First-principles data

The band of the Si-N stretch of NH2 bonded to Si (mixed with the motion of the slab's own bonds; one mode per cell) at the reacting site after the step N-H* + Hf(NEtMe)4 → N-Hf(NEtMe)3* + HNEtMe on alpha-cristobalite SiO2 (101) surface carrying 4.9 × 10¹⁴ NH2/cm² (simulation cell of 1.6 nm²) was studied in r2SCAN+rVV10 (remark: one of several forms of this termination; the product may have lower forms), where its mean length of the stretching bonds equals 1.684 Å, its Cartesian force constant between the bond's two atoms (along the bond) equals 25.1 eV/Å² and its share of the named motion in the band equals 61 %.

Within r2SCAN+rVV10, the band of the antisymmetric Si-Cl stretch of Cl bonded to Si (one mode per cell) at the reacting site after the step SiH2Cl2(g) → SiHCl2* + H* (at the two atoms of one dimer (bare Ge and bare Ge)) on clean Si(001)-2×1 (2.4 nm² cell) (remark: the product may have lower forms) is found to have a mean length of the stretching bonds of 2.049 Å, a Cartesian force constant between the bond's two atoms (along the bond) of 14.9 eV/Å² and a share of the named motion in the band of 71 %.